First-principles data

Calculations on Mg₅Au (P4/mmm) (using the Mg₅Ni cell parameters) with LDA yield a density of electronic states g(E) within roughly 0.2 eV on either side of the Fermi level of 0.373 states/eV per atom. Calculations on TiWGe₂Si₂ (C2) with PBEsol yield a V/N of 14.4 Å3/atom. With r2SCAN, we obtain for SnSiGe2 (Pm) (+2% uniaxial strain along [010], other dimensions held) a lowest zone-centre optic mode frequency (negative when imaginary) of 51.78 cm-1. Calculations on PdAuAgCu (P4mm) with r2SCAN yield a density of electronic states g(E) within roughly 0.2 eV on either side of the Fermi level of 0.285 states/eV per atom, a mean magnitude of the group velocity on the Fermi surface of 8.842 10⁵ m/s, a directionally averaged bare plasma frequency of 6.774 eV, an ab-plane unscreened plasma frequency of 6.669 eV, a bare c-axis plasma frequency ω_p,c of 6.978 eV and a (ρλ)_avg over directions of 11.21 10⁻¹⁶ Ω m².